DFT results

When the Bi$_{\mathrm{Zr}}$ defect in monoclinic zirconia (charge -1) is calculated with r²SCAN (remark: such values missed their lab check, which had only other elements), the Zr 3d XPS binding energy shift from the pristine host (initial-state approximation, one atom 3.4 Å away from the defect center) is -0.21 eV, the initial-state Zr 3d core-level binding energy shift relative to the pristine crystal, averaged over 3 atoms at 3.5 Å from the defect center (lower value of 2 inequivalent site types at that distance) is -0.22 eV, the zirconium 3d initial-state chemical shift in binding energy, referenced to the perfect lattice and averaged over the 2 atoms in the higher-valued of 2 distinct sets lying 3.5 Å from the centre of the defect is -0.17 eV, the Zr 3d XPS binding energy shift from the pristine host (initial-state approximation, one atom 3.6 Å away from the defect center) is -0.20 eV and the Zr 3d XPS binding energy shift from the pristine host (initial-state approximation, one atom 4.0 Å away from the defect center) is -0.25 eV.